When V2BaSiO8 (P-3) is calculated with DFT-r2SCAN, the strongest IR peak position is 852 1/cm, the infrared intensity IIR of the strongest IR-active phonon is 4661 km/mol, the total integrated IR intensity is 12824 km/mol and the frequency of the highest polar LO mode is 1008 1/cm.

When negative charge carriers (e⁻) in AlSe (P6_3/mmc) is calculated with r2SCAN + spin-orbit coupling, the Seebeck coefficient at 900 K and a carrier concentration of 1e+18 cm⁻³ is -678 μV/K, the Seebeck coefficient at 900 K and a carrier concentration of 1e+19 cm⁻³ is -480 μV/K, the Seebeck coefficient at 900 K and a carrier concentration of 1e+20 cm⁻³ is -286 μV/K and the Seebeck coefficient at 900 K and a carrier concentration of 1e+21 cm⁻³ is -115 μV/K.

When electrons in K2NaGaAs2 (Ibam) is calculated with r2SCAN + spin-orbit coupling, the Seebeck coefficient at 300 K and a carrier concentration of 1e+18 cm⁻³ is -361 μV/K, the Seebeck coefficient at 300 K and a carrier concentration of 1e+19 cm⁻³ is -218 μV/K, the Seebeck coefficient at 300 K and a carrier concentration of 1e+20 cm⁻³ is -135 μV/K and the Seebeck coefficient at 300 K and a carrier concentration of 1e+21 cm⁻³ is -85 μV/K.

We ran r2SCAN+rVV10 on Y2SiCl2 (P-3m1) (remark: may be too low, without LO-TO splitting) and found that its upper limit of the phonon spectrum is 363 1/cm.

When Gd2CuO4 (Cmce) (at 600 K) is calculated with DFT-r2SCAN, the lattice thermal conductivity (κl) along [100] is 2.4 W/(m K), the b-axis lattice thermal conductivity is 3.6 W/(m K) and the lattice thermal conductivity along the c axis is 4.1 W/(m K).

When La2ZnPtO6 (P21/c) (at 300 K) is calculated with DFT-r2SCAN, the frequency at which the normalised accumulated lattice thermal conductivity for 100 nm crystallites reaches 50% is 62 1/cm and the frequency at which the normalised accumulated lattice thermal conductivity for 100 nm crystallites reaches 90% is 188 1/cm.

We ran r2SCAN+rVV10 on MgCd3Te4 (Amm2) and found that its averaged Mg self-IFC is 79 N/m, its averaged Cd self-IFC is 77 N/m and its averaged Te self-IFC is 103 N/m.

We ran DFT-r2SCAN on CuGa3As2Se2 (P-4m2) and found that its pressure coefficient of the highest-frequency mode is 4.2 cm-1/GPa, its Grüneisen parameter of the highest-frequency mode is 1.06, its min. Grüneisen γ (modes ≥ 50 cm-1) is -0.8 and its K0 is 71 GPa.

When Ga2SrAs2 (P2/m) is calculated with DFT-r2SCAN, the ion-clamped dielectric constant is 11.6, the ionic dielectric constant is 5.85, the optical refractive index is 3.40, the Δn is 0.134, the normal-incidence reflectance below the band gap is 0.298 and the clamped-ion polarisability is 22.7 Å³ per formula unit.

We ran DFT-r2SCAN on BaMg2(PO4)2 (R-3) (at 600 K) and found that its median group velocity vg of the heat carriers in the most thermally resistive direction is 2.2 km s⁻¹ and its median lifetime of heat-carrying phonons along the direction of lowest thermal conductivity is 5.0 ps.

When Na2ReO3 (P63/mcm) (at 600 K) is calculated with DFT-r2SCAN, the median phonon MFP for thermal transport is 11 nm, the median heat-carrier speed is 2.3 km s⁻¹ and the median lifetime of heat-carrying phonons is 4.4 ps.

When SnRb2As2 (Ibam) (absolute temperature 300 K) is calculated with r2SCAN+rVV10, the median phonon MFP for thermal transport is 8.8 nm, the median heat-carrier speed is 1.6 km s⁻¹ and the median lifetime of heat-carrying phonons is 5.0 ps.